LDA predicts that tetragonal YSc2InN (space group P4/mmm) has a density of electronic states g(E) within roughly 0.4 eV on either side of the Fermi level of 0.484 states/eV per atom.
r2SCAN gives Y-site Zr (ZrY) in rhombohedral YTlSeTe (space group R3m) (on 1 of 7 sublattice sites) a total magnetization of the cell of 1 μ_B and a largest on-site spin moment of 0.532 μ_B.
r²SCAN+SOC predicts that tetragonal Zr3Sb4 (space group I4/mmm) (remark: doubtful: it includes the strain energy of another functional's geometry) has a formation energy per atom of -0.63 eV atom⁻¹.
HSE06 gives monoclinic Pt5Ni4(001) (space group C2/m) (t_film = 7.6 Å) a density of electronic states g(E) within roughly 0.2 eV on either side of the Fermi level of 0.376 states/eV per atom, a spin polarization near the Fermi level of -33.21 % and a largest on-site spin moment of 1.349 μ_B.
AM05 gives Y9Al3SO2 (space group P-3m1) (remark: doubtful: it includes the strain energy of another functional's geometry) a mixing energy relative to Y3AlO and Y3AlS in the Pm-3m structure of 7.517 meV/atom.
HSE06 gives tetragonal Sr5Au4Ge(110) (space group P4/mmm) (t_film = 10.6 Å) a calculated bandgap of 0.00 eV.
PBEsol predicts that the (11-20) surface of In5NP4 (space group R3m) (8.1 Å film) has a specific surface energy of 0.57 J/m².
In experiments on bulk AuCu3 (Pm-3m), the band gap is 0 eV (a metal, no gap). LDA gives L12 AuCu3(311) (t_film = 4.5 Å) a calculated bandgap of 0.00 eV.
HSEsol gives a sheet of AgCrO3F (space group C2/m) (2 layers) an electron effective mass m* of 3.29 m_0.
r²SCAN+D3(BJ) gives triclinic SnZrS2Se2 (space group P-1) a V/N of 24.7 Å³/atom.
r2SCAN gives P substituting for Si (site 1 of 4) in SnSi4C5 (space group R3m) (6.25% P) a lattice constant a of 3.175 Å, a lattice parameter c of 39.09 Å, an average nearest-neighbor distance at the 4-coordinate dopant site of 1.873 Å and a ΔV_atom/V_atom of -0.315 %.
HSE06 gives a neutral Mg-site vacancy (VMg) in trigonal MgPb2SSe2 (space group P3m1) (24-atom cell, chemical potentials of the pure elements) (remark: doubtful: it includes the strain energy of another functional's geometry) a defect formation energy of 3.82 eV.
r²SCAN+rVV10+SOC gives an ultrathin sheet of 14H-PbI2 (space group P3m1) (3 layers thick) an energy of cleavage of 0.20 J/m².
PBEsol gives monoclinic LiSrMgSiN3 (space group C2/m) a m_h* (harmonic average over directions) of 1.733 m_0, a Hill-averaged shear modulus G_H of 70.24 GPa, a Hill-averaged Young's modulus of 171.9 GPa, a highest Γ-point phonon frequency of the simulation cell of 894.9 cm^-1, an isotropic Poisson ratio (VRH) of 0.224 and a longitudinal wave velocity of the polycrystalline aggregate of 7.357 km/s.
vdW-DF2 predicts that an ultrathin sheet of trigonal ZrP2O6F2 (space group P-3m1) (1 layer thick) has a formation energy per atom of -2.66 eV atom⁻¹.
HSE06 predicts that Au-site Pd (PdAu) (5-fold site) in orthorhombic BaAu2GaAl (space group Cmme) (on 1 of 12 sublattice sites) has a density of electronic states g(E) within roughly 0.4 eV on either side of the Fermi level of 0.480 states/eV per atom.